Calculated properties

[Co(CH2N5)(CH3N5)(OH)(H2O)3]+ in water (octahedral, singlet, ligand bound by 2 ring N, protonated at ring N; ligand, in any protonation state: 5-aminotetrazolate) was studied in B3LYP-D4/C-PCM with no outer waters, where its shortest bond length from Co to the ligand's ring N equals 1.888 Å, its longest bond length from Co to the ligand's ring N equals 1.917 Å, its bond length R(Co–OH) equals 1.856 Å, its shortest cobalt–water bond length equals 1.965 Å and its length of the longest cobalt–water bond equals 1.982 Å.